Simulation summary

Q: What does DFT (PBE) give for the (11-20) face of SnGeSTe (space group #160) (film thickness 8.2 Å) (remark: doubtful: it includes the strain energy of another functional's geometry)?
A: The specific surface energy is 0.15 J/m^2.

Q: What does PBE+D3(BJ) give for MgZnO2 (space group Cmmm)?
A: The V/N is 12.5 Å3/atom.

Task: estimate the DFT (PBEsol) result for Al6Sb5As (space group Pm).
Answer: a 7.460 Å, unit-cell parameter b 4.307 Å and c-axis length 10.53 Å

Q: What does PET-MAD-S 1.6 (machine-learned potential) give for Hf<sub>3</sub>ZrNb<sub>4</sub>N<sub>8</sub> (space group #187)?
A: The isotropic shear modulus μ (Hill approximation) is 179.7 GPa, the Young's modulus (Voigt–Reuss–Hill average) is 430.6 GPa, the elastic modulus C<sub>11</sub> is 485.6 GPa, the elastic modulus C<sub>12</sub> is 140.2 GPa, the elastic modulus C<sub>13</sub> is 83.76 GPa and the elastic modulus C<sub>33</sub> is 553.1 GPa.

Task: estimate the optB86b-vdW result for a Ga substitutional on Si (Ga<sub>Si</sub>) (next to 3 Co, 1 Ni and 1 Si) in HfCoNiSi<sub>2</sub> (space group #12) (1 of 12 replaced).
Answer: mean density of states in a window of roughly ±0.4 eV centred on E<sub>F</sub> 0.633 states/eV per atom

Q: What does r2SCAN+D3(BJ) give for MgSn<sub>3</sub>O<sub>4</sub> (space group #25)?
A: The hole conductivity effective mass (directional harmonic mean) is 0.588 m0.

Experiment gives HgTe (zincblende, F-43m) a band gap of 0.0 eV (298 K, zero-gap, direct).
Task: estimate the HSE06@PBE result for cinnabar mercury telluride (space group #152).
Answer: computed minimum vertical band gap 1.232 eV

Task: estimate the DFT (PBE) result for the (11-20) face of ordered CdS<sub>0.8</sub>Se<sub>0.2</sub> (space group #160) (film thickness 4.2 Å).
Answer: ionization potential 5.96 eV

Task: estimate the PET-OMAD-S+D3(BJ) (machine-learned potential) result for Al<sub>3</sub>GaTe<sub>2</sub>SeS (space group #156).
Answer: elastic modulus C<sub>44</sub> 8.98 GPa, frequency of the highest optical mode at Γ in the computed cell 448.6 1/cm, energy relative to the composition-weighted average of Ga<sub>4</sub>Te<sub>2</sub>SeS and Al<sub>4</sub>Te<sub>2</sub>SeS in their P3m1 forms -25.28 meV atom⁻¹ and ν<sub>VRH</sub> 0.290

Task: estimate the DFT (PBE) result for the (100) face of MnAs (manganese arsenide) (space group #62) (film thickness 10.8 Å) (remark: doubtful: it includes the strain energy of another functional's geometry).
Answer: specific surface energy 1.52 J/m^2

Q: What does AM05 give for MnP-type platinum silicide?
A: The mean density of states in a window of roughly ±0.4 eV centred on E<sub>F</sub> is 0.244 states/eV per atom.

Q: What does DFT-LDA give for a slab cut parallel to the (001) plane of HfNi (approx. thickness 8 Å, Ti instead of the outermost Hf)?
A: The mean density of states in a window of roughly ±0.2 eV centred on E<sub>F</sub> is 1.085 states/eV per atom.

Measurements on BN (cubic, F-43m) find an electron affinity of -0.3 eV.
Task: estimate the r2SCAN meta-GGA result for a 2D slab of BN (boron nitride) (space group #187) (3 layers thick).
Answer: EA 1.00 eV

Q: What does PET-OMAD-S (machine-learned potential) give for the (100) face of Hf<sub>2</sub>Al<sub>3</sub> (space group #43) (film thickness 4.7 Å)?
A: The specific surface energy is 1.87 J/m^2.

Task: estimate the DFT (PBEsol) result for the (11-20) face of NiAs-type chromium antimonide (space group #194) (film thickness 3.9 Å).
Answer: E<sub>vac</sub> − E<sub>F</sub> 5.06 eV

Task: estimate the PBE0 result for a Pb substitutional on In (Pb<sub>In</sub>) in InTe (indium monotelluride) (space group #194) (-1.2% biaxial strain in the (0001) plane, 1/16 doping) (remark: doubtful: the step to a band edge, which was taken from another method's bands, may not hold here).
Answer: computed ε(lowest unoccupied) − ε(highest occupied) 0.000 eV

Q: What does DFT (PBE) give for the (001) face of wolframite-type scandium tantalate (film thickness 5.2 Å)?
A: The ionization potential is 6.82 eV.

Task: estimate the HSE06@PBE result for the (110) surface of Na4H3F (space group P4/mmm) (9.6 Å film).
Answer: ionization potential 5.09 eV

Task: estimate the PET-OMat-S (machine-learned potential) result for Na<sub>4</sub>AgCl<sub>5</sub> (space group #71).
Answer: E<sub>form</sub> -1.68 eV per atom

Experiment gives ZrO2 (phase not stated) an electron affinity of 2.5 eV.
Q: What does HSE06 hybrid DFT give for the (100) face of tetragonal zirconia (film thickness 5.4 Å)?
A: The EA is 1.62 eV.

In experiments on the (10-10) surface of Ru (P63/mmc), the work function is 4.6 eV (single crystal, (10-10) face, recommended from several methods).
Task: estimate the DFT (PBE) result for the (10-10) surface of hcp Ru (space group P63/mmc) (9.3 Å film).
Answer: E<sub>vac</sub> − E<sub>F</sub> 4.75 eV

Task: estimate the r2SCAN meta-GGA result for Cd<sub>4</sub>Mg<sub>4</sub>Se<sub>3</sub>Te<sub>5</sub> (space group #6).
Answer: Mg–neighbour distance averaged over the 4 closest atoms 2.711 Å

Q: What does rigid-ion Morse (force field) give for the (001) face of Ruddlesden-Popper strontium orthotitanate (space group #139) (film thickness 6.3 Å)?
A: The specific surface energy is 0.68 J/m^2.

As measured, bulk MnSe (NaCl type, Fm-3m) has a band gap of 2.5 eV.
Task: estimate the DFT-LDA result for the (10-10) surface of MnSe (space group P63/mmc) (6.5 Å film) (remark: not the ground state).
Answer: computed band gap 0.00 eV